We ran MACE-MPA-0 (machine-learned potential) on the (100) surface of Ge2STe (P21/m) (5.8 Å film) (remark: doubtful: the cell's symmetry or starting geometry may have kept it from a lower structure) and found that its surface energy is 0.09 J/m².

We ran rev-vdW-DF2 on a (001)-oriented surface of Ti3Rh (Cmcm) (8.8 Å film) (remark: doubtful: it includes the strain energy of another functional's geometry) and found that its surface energy is 2.23 J/m².

When a (100)-oriented surface of Sr8Ag (I4/mmm) (13.7 Å film) is calculated with HSE06 (remark: doubtful: it includes the strain energy of another functional's geometry), the surface energy is 0.30 J/m².

We ran HSE06 on a (100)-oriented surface of Ba2Y2Bi2S (I4/mmm) (10.3 Å film) (remark: doubtful: it includes the strain energy of another functional's geometry) and found that its surface energy is 0.55 J/m².

When a (100)-oriented surface of scandium digermanide (Cmcm) (3.9 Å film) is calculated with HISS (remark: doubtful: it includes the strain energy of another functional's geometry), the surface energy is 1.45 J/m².

We ran HSE06 on a (100)-oriented surface of RaBe2P2 (I4/mmm) (7.5 Å film) and found that its surface energy is 0.72 J/m².

We ran r²SCAN on a (010)-oriented surface of Pt6Cu5Al (Cmmm) (5.9 Å film) and found that its surface energy is 1.99 J/m².

We ran HSE06 on a (010)-oriented surface of Cu2HgGeS3Se (Cm) (7.8 Å film) and found that its surface energy is 0.38 J/m².

We ran PBEsol on a (100)-oriented surface of HfNbSn (I4/mmm) (6.0 Å film) and found that its surface energy is 2.10 J/m².

We ran PET-OMat-S (machine-learned potential) on a (010)-oriented surface of Rb2SrSn2Se4 (C2/m) (8.4 Å film) and found that its surface energy is 0.21 J/m².

When the (100) surface of YbAg2Si2 (I4/mmm) (4.1 Å film) is calculated with PET-OMat-S (machine-learned potential), the surface energy is 1.14 J/m².

When a (10-10)-oriented surface of Y2Zn6Ge3 (P-62m) (19.4 Å film) is calculated with HSE06 (remark: doubtful: it includes the strain energy of another functional's geometry), the surface energy is 1.16 J/m².

When a (10-11)-oriented surface of Au6Cu7 (R-3m) (8.4 Å film) is calculated with EAM (force field), the surface energy is 1.43 J/m².

When a (110)-oriented surface of Zr3NbPd2 (P4/mmm) (9.5 Å film) is calculated with HSE06 (remark: doubtful: it includes the strain energy of another functional's geometry), the surface energy is 1.70 J/m².

We ran SCAN+rVV10 on a (001)-oriented surface of Sc2MoO6 (P4_2/mnm) (18.5 Å film) (remark: doubtful: it includes the strain energy of another functional's geometry) and found that its surface energy is 1.63 J/m².

We ran r²SCAN on the (001) surface of Mg2CuAs2O8 (P-1) (12.4 Å film) and found that its surface energy is 0.53 J/m².

When the (101) surface of NbRh (P4/mmm) (9.1 Å film) is calculated with HSE06 (remark: doubtful: it includes the strain energy of another functional's geometry), the surface energy is 2.44 J/m².

When a (010)-oriented surface of TaNb2 (Cmmm) (20.8 Å film) is calculated with r²SCAN, the surface energy is 2.45 J/m².

When the (001) surface of Ir2NiO6 (P42/mnm) (4.6 Å film) is calculated with HSE06 (remark: doubtful: it includes the strain energy of another functional's geometry), the surface energy is 2.91 J/m².

We ran LDA on the (010) surface of Tl2HfSe3 (P21/m) (7.9 Å film) (remark: doubtful: it includes the strain energy of another functional's geometry) and found that its surface energy is 0.47 J/m².

We ran MS-B86bl on a (110)-oriented surface of Au3Sn2Sb (C2/c) (13.1 Å film) (remark: doubtful: it includes the strain energy of another functional's geometry) and found that its surface energy is 0.66 J/m².

We ran r2SCAN+D4 on a (100)-oriented surface of InAl5As6 (C2) (12.2 Å film) and found that its surface energy is 0.95 J/m².

We ran AM05 on a (0001)-oriented surface of MgAg3 (P6_3/mmc) (9.5 Å film) (remark: doubtful: it includes the strain energy of another functional's geometry) and found that its surface energy is 1.03 J/m².

We ran r²SCAN on a (001)-oriented surface of SrAuSn2 (Cmcm) (9.3 Å film) and found that its surface energy is 0.59 J/m².